Calculated properties

| formula | space group | system | functional | remark | substitution energy [eV] |
|---|---|---|---|---|---|
| CrPtPd$_{6}$ | P4/mmm | Au$_{Pt}$, 1 out of 4 | mBEEF | doubtful: it includes the strain energy of another functional's geometry | -0.2 |